Calculated properties

Task: estimate the harmonic transition-state theory on rev-vdW-DF2 result for the reaction Ru(EtCp)2* → Ru(cyclo[C(CHCH3)CHCHCHCH])(EtCp)* + H* on Ru(0001) precovered with 7.5 NH per nm² (1.59 nm² cell) (remark: this method missed its lab check on clean surfaces' barriers; may be too fast, as any rise to the separated fragments isn't counted).
Answer: log10(k1/s⁻¹), forward step, T = 200 °C 1.9, log10(k1/s⁻¹), forward step, T = 300 °C 3.8 and log10(k1/s⁻¹), forward step, T = 400 °C 5.1

Q: What does harmonic transition-state theory on r²SCAN+rVV10//rev-vdW-DF2 give for the reaction Al(CH3CH(CH2)CH3)Cl* → Al(CH3CH(CH2)CH3)* + Cl* on Al-terminated RuAl(100) (remark: the same calculation in rev-vdW-DF2 missed its lab check on barriers)?
A: The log10(k1/s⁻¹), forward step, T = 200 °C is 5.6, the log10(k1/s⁻¹), forward step, T = 300 °C is 6.9, the log10(k1/s⁻¹), forward step, T = 400 °C is 7.8 and the common logarithm of the rate constant of the back reaction in s⁻¹ per site, at 300 °C and unit coverages is 12.0.